First-principles data

compound, symmetry, method, remark, ΔH_mix relative to PtPdS4 (C2/m) and PtPdSe4 (C2/m) [meV per atom]
PtPdSe2S2, "C2/m, No. 12", LDA, doubtful: it includes the strain energy of another functional's geometry, -2.746